HSE06 run on β-Ga2O3, H–vacancy complex (H_i–v_Ga), Ga site with O coordination number 4 and average bond distance 1.84 Å, supercell moment 1 μB for charge -1, 0 μB for charge -2, metastable atomic arrangement for charge -1 (remark: the carrier changes its orbital on the way; the host also self-traps holes; such barriers missed their lab check, and real ones can be far lower) finished: Marcus capture barrier (hole capture at charge -2) = 0.02 eV
DD-r2SCAN run on 3C-SiC in F-43m, cubic, substitutional Fe on the Si site, net spin moment: 3 μB for charge +1, 4 μB for charge 0 (remark: such barriers missed their lab check, and real ones can be far lower) finished: Marcus capture barrier (electron capture at charge +1) = 2.27 eV, Marcus capture barrier (hole capture at charge 0) = 0.14 eV
HISS run on baddeleyite (ZrO2), substitutional Be on the Zr site, net spin moment: 1 μB for charge -1, 0 μB for charge -2 (remark: it has rearranged away from the named sites; one charge is never the lowest (negative U); the host also self-traps holes; such barriers missed their lab check, and real ones can be far lower) finished: Marcus capture barrier (hole capture at charge -2) = 0.00 eV
DD-r2SCAN run on diamond cubic Si in Fd-3m, Pt on Si's site next to interstitial F, net spin 0 μB at charge +1 and 1 μB at charge 0, in a metastable form at charge +1 (remark: such barriers missed their lab check, and real ones can be far lower) finished: Marcus capture barrier (electron capture at charge +1) = 0.53 eV, Marcus capture barrier (hole capture at charge 0) = 0.43 eV
HISS run on monoclinic HfO2, vacancy–W complex (v_Hf–W_Hf), net spin moment: 0 μB for charge 0, 1 μB for charge -1 (remark: one charge is never the lowest (negative U); the carrier changes its orbital on the way; one vibration describes it poorly; the host also self-traps holes; from an extrapolated curve; such barriers missed their lab check, and real ones can be far lower) finished: Marcus capture barrier (hole capture at charge -1) = 0.15 eV
r²SCAN run on anatase TiO2 in I4_1/amd, tetragonal, substitutional Zn on the Ti site, net spin moment: 1 μB for charge -1, 0 μB for charge -2 (remark: one charge is never the lowest (negative U); from an extrapolated curve; such barriers missed their lab check, and real ones can be far lower) finished: Marcus capture barrier (electron capture at charge -1) = 0.30 eV
r²SCAN run on alpha-Al2O3 in R-3c, Si on Al's site, net spin 1 μB at charge -2 and 0 μB at charge -3 (remark: one vibration describes it poorly; one charge would lose its carrier to a band; from an extrapolated curve; such barriers missed their lab check, and real ones can be far lower) finished: Marcus capture barrier (electron capture at charge -2) = 0.56 eV
HSE06 run on low quartz (SiO2), Cu–C complex (Cu_i–C_O), total magnetic moment 1 μB for q = 0 and 0 μB for q = -1, metastable configuration at q = 0 (remark: one vibration describes it poorly; such barriers missed their lab check, and real ones can be far lower) finished: Marcus capture barrier (electron capture at charge 0) = 0.87 eV